Computed values

Experimentally, GaP0.5As0.5 (alloy, F-43m) has a smallest direct gap of 2.04 eV (polycrystal, 1e+17 carriers per cm³, 300 K, electroreflectance). Calculations on CuAu-ordered Ga2AsP [P-4m2] with TASK yield a calculated minimum direct band gap of 1.988 eV.

Calculations on MoRu₂ [P-3m1, trigonal] with rSCAN yield a density of states within about 0.2 eV of the Fermi energy of 0.923 states/eV per atom and an average Fermi velocity of 4.111 10⁵ m/s.

Calculations on Ni₂CoMn [Pmmm, orthorhombic] (+0.5% biaxial strain parallel to (010)) with PET-OMat-S (machine-learned potential) yield a cell volume per atom of 11.4 Å³ per atom.

Calculations on Si5GeN8 [Pm] (-2.4% biaxial strain in the (100) plane) with DFT (PBEsol) yield an average in-plane stress (tensile positive) of -11.49 GPa.